Relaxed structures from a DFT study of Cr on Si's site at the perfect screw dislocation in Si (Fd-3m)

They can include metastable forms and reference structures, such as a clean host or a free molecule. Learned potentials proposed many of the starting structures, and made any amorphous part.

The defect in the dipole's cell (CrSi575, charge -1, net moment 3 μB), relaxed in r2SCAN:
576
Lattice="20.3435 -18.8596 1.9249 19.8426 18.8596 -1.9245 0 0 15.3992" pbc="T T T"
Si 28.894 9.807 -0.955
Si 13.281 8.975 -0.698
Si 26.663 9.055 -0.735
Si 13.279 6.617 -0.63
Si 15.503 9.777 -0.553
Si 24.412 13.006 -0.574
Si 17.765 5.877 -0.463
Si 24.448 5.915 -0.535
Si 19.984 6.682 -0.453
Si 19.974 9.039 -0.494
Si 22.197 9.842 -0.536
Si 15.499 12.135 -0.519
Si 22.188 12.201 -0.482
Si 17.718 12.936 -0.442
Si 17.793 3.522 -0.324
Si 17.694 15.292 -0.308
Si 19.906 16.105 -0.286
Si 13.569 -0.453 0.047
Si 15.734 0.363 -0.033
Si 39.04 0.385 0.014
Si 19.837 18.457 -0.039
Si 32.3 0.345 0.099
Si 5.592 0.441 0.083
Si 24.653 -3.508 0.389
Si 13.503 -2.812 0.358
Si 5.486 2.787 0.36
Si 34.543 3.502 0.414
Si 26.875 -2.706 0.523
Si 28.906 0.359 0.515
Si 11.318 -3.704 0.644
Si 32.342 2.683 0.572
Si 7.718 3.513 0.607
Si 11.307 -6.023 0.719
Si 7.713 5.889 0.7
Si 29.153 -6.64 0.822
Si 30.022 6.65 0.844
Si 30.023 9.013 0.92
Si 9.056 -6.692 1.044
Si 9.927 6.662 1.044
Si 9.927 9.028 0.96
Si 27.782 5.933 1.142
Si 31.357 -5.83 1.154
Si 31.327 -3.433 1.191
Si 27.793 3.59 1.196
Si 12.159 9.784 1.176
Si 25.549 9.842 1.233
Si 12.204 2.679 1.347
Si 14.41 5.846 1.339
Si 25.545 12.208 1.299
Si 6.761 -2.666 1.38
Si 16.633 6.647 1.436
Si 23.329 6.701 1.399
Si 16.625 9.004 1.387
Si 23.321 9.059 1.371
Si 18.847 9.806 1.431
Si 14.377 12.92 1.394
Si 4.543 -3.489 1.503
Si 33.574 -2.782 1.537
Si 25.584 2.769 1.519
Si 14.426 3.487 1.487
Si 21.107 5.901 1.478
Si 18.837 12.162 1.476
Si 21.055 12.967 1.466
Si 10.284 -0.55 1.603
Si 18.918 2.735 1.634
Si 21.131 3.544 1.608
Si 21.026 15.321 1.609
Si 25.515 0.415 1.836
Si 16.781 -0.431 1.949
Si 23.344 -0.387 1.913
Si 33.526 -0.44 1.895
Si 2.188 0.415 1.91
Si 12.403 0.354 1.881
Si 18.988 0.384 1.895
Si 6.673 -0.34 2.03
Si 35.732 0.369 1.952
Si 19.154 -16.122 2.187
Si 21.366 -15.307 2.206
Si 21.282 -3.539 2.204
Si 16.832 -2.785 2.182
Si 23.494 -2.728 2.247
Si 21.349 -12.951 2.334
Si 19.093 -6.696 2.336
Si 21.311 -5.892 2.344
Si 14.619 -3.59 2.288
Si 35.669 2.714 2.282
Si 4.36 3.574 2.286
Si 16.893 -12.207 2.379
Si 23.568 -12.146 2.407
Si 16.883 -9.853 2.426
Si 23.57 -9.788 2.438
Si 19.103 -9.051 2.381
Si 14.631 -5.946 2.419
Si 14.674 -13.004 2.474
Si 25.797 -6.623 2.508
Si 10.153 -2.775 2.511
Si 12.414 -9.097 2.624
Si 25.789 -8.978 2.573
Si 12.416 -6.747 2.63
Si 28.049 -3.484 2.571
Si 31.166 3.503 2.586
Si 28.034 -5.852 2.693
Si 8.813 2.869 2.654
Si 31.156 5.86 2.711
Si 8.708 0.562 2.931
Si 28.78 0.574 2.943
Si 28.895 9.82 2.898
Si 7.935 -5.87 3.036
Si 11.059 5.853 3.037
Si 32.499 -6.717 3.08
Si 28.914 2.883 3.099
Si 26.671 6.69 3.126
Si 13.277 9.001 3.149
Si 26.668 9.053 3.128
Si 7.945 -3.5 3.156
Si 30.264 -2.749 3.192
Si 11.062 3.486 3.179
Si 13.285 6.639 3.22
Si 24.444 5.922 3.319
Si 15.504 9.783 3.296
Si 22.194 9.835 3.31
Si 15.496 12.139 3.33
Si 24.408 12.995 3.264
Si 34.705 -3.584 3.449
Si 24.465 3.567 3.439
Si 17.758 5.87 3.384
Si 19.979 6.676 3.393
Si 19.971 9.033 3.354
Si 22.186 12.193 3.364
Si 17.716 12.94 3.41
Si 3.392 -2.72 3.486
Si 15.565 2.7 3.471
Si 17.782 3.513 3.521
Si 17.691 15.296 3.545
Si 36.92 -2.782 3.559
Si 22.25 2.765 3.553
Si 19.903 16.106 3.57
Si 26.738 -0.343 3.747
Si 3.236 -0.38 3.825
Si 36.892 -0.429 3.817
Si 15.605 0.357 3.825
Si 22.283 0.414 3.818
Si 19.838 18.456 3.847
Si 13.38 -0.459 3.928
Si 20.095 -0.403 3.85
Si 5.402 0.435 3.901
Si 32.51 0.364 3.912
Si 39.092 0.385 3.856
Si 22.493 -16.094 4.105
Si 17.951 -3.569 4.123
Si 20.161 -2.755 4.098
Si 18.04 -15.34 4.151
Si 24.638 -3.488 4.236
Si 13.489 -2.804 4.207
Si 30.394 -0.553 4.182
Si 5.472 2.794 4.211
Si 18.014 -12.983 4.283
Si 24.689 -12.931 4.335
Si 20.233 -12.177 4.271
Si 20.225 -9.82 4.308
Si 22.447 -9.016 4.348
Si 15.757 -6.724 4.332
Si 22.441 -6.657 4.295
Si 17.975 -5.923 4.255
Si 34.527 3.492 4.266
Si 13.545 -12.234 4.444
Si 15.761 -9.08 4.367
Si 24.663 -5.85 4.389
Si 26.858 -2.672 4.354
Si 32.305 2.689 4.415
Si 26.912 -12.148 4.504
Si 13.542 -9.884 4.506
Si 26.913 -9.793 4.514
Si 11.258 -3.529 4.458
Si 7.657 3.685 4.494
Si 11.266 -5.904 4.554
Si 7.67 6.004 4.566
Si 29.149 -6.682 4.683
Si 30.019 6.661 4.697
Si 29.142 -9.04 4.759
Si 9.93 9.025 4.815
Si 30.021 9.02 4.769
Si 9.051 -6.675 4.901
Si 9.923 6.668 4.89
Si 31.402 -6.015 5.004
Si 27.795 5.907 5.028
Si 31.41 -3.694 5.064
Si 27.798 3.547 5.114
Si 12.164 9.768 5.055
Si 25.536 9.86 5.077
Si 25.533 12.217 5.15
Si 6.77 -2.698 5.202
Si 12.214 2.651 5.225
Si 14.409 5.837 5.188
Si 23.319 6.705 5.249
Si 16.625 9.002 5.237
Si 23.315 9.062 5.22
Si 4.548 -3.506 5.341
Si 14.434 3.473 5.343
Si 21.1 5.905 5.327
Si 16.633 6.643 5.287
Si 18.849 9.806 5.281
Si 18.839 12.164 5.325
Si 14.382 12.913 5.253
Si 21.061 12.969 5.316
Si 33.595 -2.81 5.386
Si 25.575 2.788 5.374
Si 8.687 0.532 5.454
Si 18.909 2.737 5.479
Si 21.122 3.551 5.455
Si 21.034 15.327 5.458
Si 33.659 -0.455 5.742
Si 6.567 -0.374 5.736
Si 18.964 0.385 5.724
Si 25.641 0.44 5.661
Si 16.776 -0.433 5.754
Si 23.43 -0.373 5.755
Si 2.199 0.412 5.816
Si 35.826 0.36 5.794
Si 12.301 0.325 5.875
Si 19.171 -16.124 6.037
Si 16.825 -2.784 6.023
Si 21.381 -15.314 6.055
Si 14.615 -3.593 6.134
Si 21.286 -3.531 6.057
Si 23.499 -2.717 6.104
Si 35.677 2.702 6.122
Si 4.359 3.572 6.144
Si 21.357 -12.958 6.184
Si 16.887 -12.21 6.231
Si 19.102 -9.05 6.234
Si 19.094 -6.694 6.19
Si 21.313 -5.887 6.197
Si 14.666 -13.011 6.333
Si 23.575 -12.155 6.258
Si 16.881 -9.853 6.278
Si 23.568 -9.799 6.288
Si 14.632 -5.947 6.261
Si 12.409 -9.086 6.448
Si 25.794 -9.016 6.418
Si 12.409 -6.73 6.434
Si 25.787 -6.654 6.352
Si 28.005 -3.507 6.394
Si 8.821 2.755 6.362
Si 31.126 3.483 6.447
Si 28.012 -5.872 6.537
Si 10.163 -2.884 6.505
Si 31.137 5.851 6.56
Si 30.362 -0.59 6.671
Si 28.891 9.817 6.748
Si 10.266 -0.577 6.78
Si 7.918 -5.867 6.894
Si 30.255 -2.9 6.911
Si 11.043 5.848 6.883
Si 32.509 -6.743 6.984
Si 7.915 -3.501 7.034
Si 28.901 2.778 7.038
Si 11.03 3.48 7.003
Si 26.65 6.735 6.957
Si 13.282 8.97 7.007
Si 26.655 9.079 6.967
Si 13.28 6.614 7.071
Si 15.503 9.776 7.149
Si 24.414 13.001 7.125
Si 17.765 5.877 7.238
Si 24.438 5.929 7.166
Si 19.986 6.681 7.248
Si 19.975 9.038 7.207
Si 22.198 9.841 7.164
Si 15.498 12.135 7.187
Si 22.189 12.2 7.218
Si 34.707 -3.593 7.31
Si 3.41 -2.724 7.33
Si 15.583 2.709 7.331
Si 24.45 3.575 7.293
Si 17.717 12.936 7.261
Si 36.917 -2.785 7.418
Si 22.238 2.768 7.398
Si 17.796 3.523 7.378
Si 17.691 15.292 7.399
Si 19.903 16.104 7.418
Si 32.385 0.309 7.613
Si 22.27 0.415 7.632
Si 13.571 -0.45 7.748
Si 3.366 -0.38 7.692
Si 20.07 -0.402 7.682
Si 26.629 -0.379 7.679
Si 36.871 -0.436 7.705
Si 15.736 0.366 7.67
Si 39.059 0.383 7.723
Si 19.831 18.455 7.679
Si 5.592 0.439 7.787
Si 20.153 -2.753 7.946
Si 28.738 0.556 7.895
Si 22.491 -16.093 7.969
Si 18.043 -15.34 7.994
Si 17.942 -3.564 7.97
Si 18.016 -12.986 8.129
Si 20.233 -12.18 8.116
Si 22.437 -6.664 8.145
Si 17.967 -5.92 8.105
Si 24.637 -3.506 8.084
Si 13.505 -2.81 8.059
Si 5.486 2.784 8.062
Si 34.521 3.466 8.101
Si 24.691 -12.932 8.196
Si 20.225 -9.825 8.157
Si 15.754 -9.081 8.218
Si 22.445 -9.021 8.197
Si 15.747 -6.724 8.184
Si 24.659 -5.865 8.235
Si 26.855 -2.701 8.221
Si 32.301 2.642 8.227
Si 13.527 -12.229 8.294
Si 11.319 -3.7 8.344
Si 7.718 3.51 8.309
Si 26.906 -12.131 8.403
Si 13.526 -9.865 8.352
Si 26.909 -9.781 8.393
Si 11.307 -6.019 8.42
Si 7.711 5.885 8.402
Si 29.144 -6.677 8.53
Si 29.144 -9.038 8.611
Si 30.017 6.667 8.551
Si 30.024 9.026 8.623
Si 9.055 -6.685 8.746
Si 9.926 6.657 8.747
Si 9.925 9.021 8.668
Si 31.37 -5.934 8.859
Si 31.36 -3.579 8.926
Si 27.755 3.685 8.929
Si 27.764 6.003 8.862
Si 12.16 9.769 8.89
Si 25.548 9.847 8.944
Si 12.205 2.68 9.048
Si 14.41 5.848 9.044
Si 25.545 12.211 9.005
Si 6.761 -2.667 9.081
Si 16.634 6.647 9.138
Si 23.328 6.705 9.106
Si 16.625 9.004 9.09
Si 23.32 9.062 9.074
Si 18.848 9.806 9.132
Si 14.373 12.921 9.1
Si 4.543 -3.493 9.203
Si 33.575 -2.81 9.234
Si 25.569 2.793 9.218
Si 14.427 3.489 9.19
Si 21.108 5.902 9.182
Si 18.836 12.162 9.179
Si 21.056 12.966 9.167
Si 10.285 -0.549 9.303
Si 18.921 2.736 9.338
Si 21.134 3.546 9.316
Si 21.024 15.321 9.311
Si 25.489 0.435 9.528
Si 33.466 -0.468 9.56
Si 23.327 -0.381 9.607
Si 35.688 0.348 9.632
Si 2.183 0.412 9.62
Si 12.404 0.356 9.582
Si 18.991 0.386 9.608
Si 16.784 -0.429 9.655
Si 6.674 -0.341 9.732
Si 19.158 -16.124 9.89
Si 21.368 -15.308 9.908
Si 21.28 -3.539 9.903
Si 16.833 -2.783 9.885
Si 23.489 -2.722 9.947
Si 21.348 -12.953 10.036
Si 19.09 -6.701 10.037
Si 21.309 -5.893 10.046
Si 14.621 -3.588 9.989
Si 35.651 2.695 9.975
Si 4.359 3.574 9.988
Si 16.882 -12.222 10.077
Si 23.566 -12.15 10.109
Si 16.877 -9.863 10.126
Si 23.565 -9.793 10.139
Si 19.098 -9.058 10.081
Si 14.633 -5.943 10.12
Si 14.658 -13.029 10.169
Si 25.787 -6.635 10.206
Si 10.154 -2.773 10.212
Si 12.415 -9.091 10.325
Si 25.783 -8.987 10.273
Si 12.418 -6.742 10.331
Si 28.026 -3.511 10.256
Si 28.788 0.557 10.349
Si 31.157 3.473 10.268
Si 28.02 -5.871 10.39
Si 8.813 2.868 10.355
Si 31.156 5.839 10.399
Si 8.709 0.562 10.632
Si 28.896 9.823 10.604
Si 7.935 -5.868 10.739
Si 11.059 5.854 10.741
Si 32.501 -6.739 10.81
Si 30.248 -2.824 10.827
Si 28.912 2.843 10.754
Si 26.668 9.062 10.846
Si 7.946 -3.499 10.857
Si 11.061 3.486 10.881
Si 13.284 6.641 10.928
Si 26.674 6.701 10.858
Si 13.276 9.004 10.864
Si 24.448 5.924 11.027
Si 15.503 9.785 10.998
Si 22.194 9.836 11.014
Si 15.493 12.141 11.034
Si 24.409 12.996 10.968
Si 17.759 5.87 11.086
Si 19.979 6.676 11.096
Si 19.971 9.033 11.055
Si 22.186 12.193 11.066
Si 17.713 12.943 11.111
Si 34.691 -3.581 11.167
Si 3.392 -2.722 11.187
Si 15.566 2.7 11.172
Si 17.783 3.513 11.224
Si 24.473 3.569 11.154
Si 17.684 15.3 11.247
Si 36.905 -2.782 11.264
Si 22.259 2.764 11.262
Si 19.898 16.108 11.27
Si 26.79 -0.329 11.373
Si 3.238 -0.381 11.528
Si 36.824 -0.431 11.532
Si 15.606 0.357 11.529
Si 22.31 0.414 11.537
Si 19.823 18.458 11.542
Si 30.261 -0.629 11.642
Si 13.38 -0.458 11.63
Si 20.115 -0.401 11.561
Si 32.402 0.305 11.59
Si 5.404 0.436 11.603
Si 39.046 0.38 11.562
Si 22.492 -16.096 11.808
Si 18.026 -15.35 11.847
Si 17.956 -3.568 11.824
Si 20.168 -2.754 11.802
Si 24.652 -3.478 11.927
Si 13.49 -2.803 11.908
Si 5.473 2.795 11.912
Si 18.007 -12.992 11.981
Si 24.689 -12.931 12.036
Si 20.227 -12.181 11.97
Si 20.224 -9.823 12.009
Si 22.446 -9.015 12.049
Si 15.758 -6.727 12.032
Si 22.445 -6.655 11.995
Si 17.976 -5.924 11.956
Si 26.871 -2.65 12.042
Si 34.509 3.471 11.96
Si 13.54 -12.245 12.139
Si 15.759 -9.085 12.066
Si 24.667 -5.842 12.087
Si 32.291 2.647 12.1
Si 26.911 -12.147 12.205
Si 13.541 -9.891 12.203
Si 26.912 -9.792 12.216
Si 11.258 -3.527 12.158
Si 7.658 3.687 12.194
Si 11.266 -5.902 12.256
Si 7.672 6.007 12.267
Si 29.145 -6.676 12.386
Si 30.029 6.64 12.393
Si 29.139 -9.034 12.461
Si 9.93 9.034 12.516
Si 30.024 9.005 12.467
Si 9.052 -6.672 12.604
Si 9.923 6.675 12.591
Si 31.388 -5.985 12.712
Si 27.821 5.85 12.729
Si 31.358 -3.658 12.785
Si 27.85 3.464 12.827
Si 12.156 9.794 12.762
Si 25.536 9.862 12.789
Si 6.77 -2.697 12.902
Si 12.214 2.65 12.925
Si 14.409 5.836 12.89
Si 16.626 9.002 12.937
Si 23.316 9.061 12.924
Si 25.533 12.218 12.856
Si 4.549 -3.506 13.042
Si 14.434 3.472 13.043
Si 21.102 5.904 13.029
Si 16.632 6.643 12.987
Si 23.322 6.703 12.954
Si 18.849 9.806 12.98
Si 18.84 12.164 13.023
Si 14.376 12.922 12.954
Si 21.061 12.971 13.015
Si 33.556 -2.807 13.095
Si 25.606 2.773 13.078
Si 8.688 0.532 13.154
Si 18.913 2.736 13.181
Si 21.126 3.548 13.159
Si 21.035 15.328 13.155
Si 6.569 -0.373 13.435
Si 18.973 0.384 13.428
Si 25.752 0.431 13.361
Si 33.503 -0.459 13.502
Si 16.782 -0.435 13.455
Si 23.508 -0.372 13.462
Si 35.712 0.347 13.51
Si 2.19 0.414 13.512
Si 12.299 0.324 13.575
Si 19.157 -16.127 13.736
Si 16.826 -2.785 13.723
Si 21.371 -15.316 13.754
Si 14.616 -3.595 13.833
Si 21.3 -3.528 13.758
Si 23.52 -2.717 13.805
Si 35.655 2.697 13.826
Si 4.358 3.577 13.842
Si 21.355 -12.958 13.883
Si 16.879 -12.219 13.929
Si 19.1 -9.052 13.933
Si 19.097 -6.694 13.89
Si 21.317 -5.885 13.897
Si 14.658 -13.028 14.027
Si 23.575 -12.15 13.958
Si 16.878 -9.859 13.977
Si 23.573 -9.791 13.987
Si 25.804 -6.631 14.05
Si 14.632 -5.949 13.96
Si 12.409 -9.092 14.146
Si 25.8 -8.999 14.116
Si 12.409 -6.735 14.132
Si 28.051 -3.44 14.078
Cr 30.355 -0.189 14.133
Si 8.822 2.756 14.061
Si 28.026 -5.819 14.232
Si 10.163 -2.884 14.205
Si 31.159 3.45 14.155
Si 31.146 5.827 14.256
Si 10.265 -0.578 14.48
Si 7.918 -5.866 14.595
Si 30.251 -2.607 14.553
Si 11.043 5.85 14.581
Si 26.668 6.701 14.65
Si 32.493 -6.707 14.694
Si 7.915 -3.5 14.735
Si 28.986 2.598 14.726
Si 11.03 3.481 14.702
Si 34.694 -3.584 15.009
Si 3.41 -2.721 15.028
Si 15.582 2.706 15.028
Si 24.466 3.559 14.992
Si 36.906 -2.781 15.119
Si 22.249 2.762 15.098
Si 22.304 0.408 15.326
Si 3.367 -0.377 15.384
Si 20.092 -0.403 15.379
Si 26.738 -0.379 15.43
Si 36.843 -0.43 15.391
Si 20.16 -2.754 15.643
Si 22.488 -16.091 15.666
Si 18.027 -15.348 15.693
Si 17.947 -3.564 15.669
Si 18.01 -12.99 15.828
Si 20.229 -12.183 15.814
Si 22.442 -6.664 15.844
Si 17.968 -5.92 15.804
Si 24.693 -12.926 15.894
Si 20.225 -9.826 15.855
Si 15.754 -9.083 15.917
Si 22.445 -9.02 15.895
Si 15.748 -6.725 15.882
Si 24.664 -5.863 15.934
Si 13.53 -12.236 15.993
Si 13.526 -9.871 16.05
Si 26.908 -12.12 16.101
Si 26.916 -9.766 16.09
Si 29.149 -9.01 16.308
